Computed values

unsupported 5-cation-layer (111) slab cleaved from ferroelectric o-HfO2 (Pca21), polar axis c, with 2 × (OH⁻ added on the positive face and H⁺ added on the negative face) per 45 Å² cell by r2SCAN+rVV10 (remark: not checked against measurements; includes the effect of the field from its faces' net charge) → excess stress per face along the cell's 7.11 Å edge (positive if tensile) 3.48 N/m, excess stress per face perpendicular to the cell's 7.11 Å edge (positive if tensile) 3.09 N/m, magnitude of the shear excess stress per face along the cell's 7.11 Å edge 1.20 N/m